Computed values

Nb₃MoS₄Se₄ (P3m1, No. 156); PBE+D3(BJ) (remark: doubtful); mean density of states in a window of roughly ±0.4 eV centred on EF: 0.548 states/eV per atom; DOS spin polarization near EF: -1.42 %
Al₂CuTi₃ (P2/m, No. 10), (001) plane strained biaxially by +2%; EAM (force field); E(ε) − E(0): 6.484 meV atom⁻¹; average in-plane normal stress (+ tensile, − compressive): 2.951 GPa
NbZrN₂ (Amm2, No. 38); rev-vdW-DF2 (remark: doubtful: it includes the strain energy of another functional's geometry); E − E(Pmma ordering): -17.98 meV atom⁻¹
ordered In₀.₂Ga₀.₈As₀.₂Sb₀.₈ (R3m, No. 160), under biaxial strain of +1% in the (112̄0) plane, other dimensions fixed; DFT-PBE; mean density of states in a window of roughly ±0.2 eV centred on EF: 0.053 states/eV per atom; E(ε) − E(0): 1.805 meV atom⁻¹; average in-plane normal stress (+ tensile, − compressive): 1.040 GPa
YLaAl2Si2 (Imm2); PET-OMat-S (machine-learned potential); VRH shear modulus G: 49.02 GPa; isotropic Young's modulus in the Voigt–Reuss–Hill (VRH) scheme: 122.1 GPa; ν (Hill average): 0.246; longitudinal sound speed in the polycrystalline material: 5.807 km s⁻¹; isotropic aggregate VS: 3.371 km s⁻¹; Debye temperature ΘD from the average sound velocity: 399.4 K
SnHfMn₂O₆ (R3, No. 146); DFT-r2SCAN; maximum site-projected spin moment: 4.497 μB
Si₇C₉ (Pmm2, No. 25), at a pressure of 1 GPa; r2SCAN+rVV10; distance from C to its farthest first-shell neighbor: 1.714 Å; relative volume change: -2.523 %
cristobalite-type BPO4 (I-4), +1.6% biaxial strain in the (001) plane; GW (G0W0 from PBE); calculated min. direct gap: 10.53 eV